DFT results

At the r2SCAN level, Mg4RhAgAu2 (R-3m) shows an elastic constant (C11) of 165 GPa, an elastic constant (C12) of 70.3 GPa, an elastic constant (C13) of 55.0 GPa, an elastic constant (C33) of 166 GPa, an elastic constant (C44) of 30.6 GPa and an elastic constant (C14) of -23.9 GPa. At the r2SCAN level, In2CuRh4Mn (P4/mmm) shows a mean Bader charge (Mn) of 0.87 e, a mean Bader charge (Rh) of -0.60 e, a mean Bader charge (Cu) of 0.18 e and a mean Bader charge (In) of 0.68 e. At the r2SCAN level, Mg2PtSn2 (C2/m) shows a mean interband ε2 from 800 to 2500 nm of 26. According to r2SCAN, Ga3RhNi2Ti3 (P-62m) has an interband ε2 (3 eV) of 18 and an interband ε2 (5 eV) of 8.6. According to r2SCAN+U, Fe4Co4CaSr7O24 (R3m) has a net magnetic moment of 0.70 μB per atom. According to r2SCAN, Fe2Bi2O7 (Fd-3m) has a mean spins with what they induce (Fe) of 3.98 μB. At the r2SCAN level, NiTi2B2 (P4/mbm) shows a formation energy of -0.77 eV per atom. At the r2SCAN level, Li2Ba2Pb7(P4O13)2(P2O7)2 (P-1) shows a nearest neighbours (P–O) of 1.49 Å, a nearest neighbours (Li–O) of 1.90 Å, a nearest neighbours (Pb–O) of 2.38 Å and a nearest neighbours (Ba–O) of 2.71 Å.